fluorinated wurtzite ZnO(10-10) with 11.9 F/nm², reaction Zn* + 2 F* + 2 NH3(g) → Zn vacancy + Zn(NH2)2(g) + 2 HF(g) at a top Zn atom (originally bonded to 4 F and 1 O), cell area 1.34 nm² / r2SCAN+rVV10 (remark: this method missed its lab check on which materials etch; the surface is metastable, as it has a lower form) / overall reaction energy per removed atom: 3.84 eV
amorphous AlOF, reaction Al* + 3 F* + 3 HI(g) → Al vacancy + AlI3(g) + 3 HF(g) at a top Al atom (originally bonded to 4 F and 2 O), reconstructed surface, 1.39 nm² cell / HSE06-D3(BJ)//r2SCAN+rVV10 (remark: r2SCAN+rVV10 missed its lab check on which materials etch; one site of one small amorphous model) / overall reaction energy per removed atom: 5.83 eV
amorphous GaF$_3$, reaction Ga* + 3 F* + 3 Hhfac(g) → Ga vacancy + Ga(hfac)3(g) + 3 HF(g) at a top Ga atom (originally bonded to 5 F), cell area 1.39 nm² / RPBE//r2SCAN+rVV10 (remark: r2SCAN+rVV10 missed its lab check on which materials etch; one site of one small amorphous model) / overall reaction energy per removed atom: 1.31 eV
CoCl$_2$(10-14) surface, reaction Co* + 2 Cl* + 2 H2(g) → Co vacancy + CoH2(g) + 2 HCl(g) at a top Co atom (originally bonded to 5 Cl), cell area 1.49 nm² / r2SCAN+rVV10 (remark: this method missed its lab check on which materials etch) / overall reaction energy per removed atom: 6.22 eV
F-terminated bixbyite In$_2$O$_3$(111) (3.4 F nm⁻²), reaction In* + 3 F* + 3 HCOOH(g) → In vacancy + In(HCOO)3(g) + 3 HF(g) at a top In atom (originally bonded to 3 O and 3 F), cell area 1.78 nm² / r2SCAN+rVV10 (remark: this method missed its lab check on which materials etch) / overall reaction energy per removed atom: 5.12 eV
α-AlF$_3$(11-20) surface, reaction Al* + 3 F* + Hacac(g) → Al vacancy + AlF2(acac)(g) + HF(g) at a top Al atom (originally bonded to 5 F), cell area 1.39 nm² / rev-vdW-DF2//r2SCAN+rVV10 (remark: r2SCAN+rVV10 missed its lab check on which materials etch) / overall reaction energy per removed atom: 2.48 eV
ScF$_3$(100) (6-fold coordinated site), reaction Sc* + 3 F* + HCl(g) → Sc vacancy + ScF2Cl(g) + HF(g) at a top Sc atom (originally bonded to 6 F), cell area 1.62 nm² / ωB97M-V//r2SCAN+rVV10 (remark: r2SCAN+rVV10 missed its lab check on which materials etch; includes a rearrangement of the surface; the vacancy's form may be peculiar to r2SCAN+rVV10) / overall reaction energy per removed atom: 4.69 eV
CaF$_2$(111) surface, reaction Ca* + 2 F* + SiBr4(g) → Ca vacancy + CaFBr(g) + SiFBr3(g) at a top Ca atom (originally bonded to 7 F), cell area 1.52 nm² / rev-vdW-DF2//r2SCAN+rVV10 (remark: r2SCAN+rVV10 missed its lab check on which materials etch) / overall reaction energy per removed atom: 5.18 eV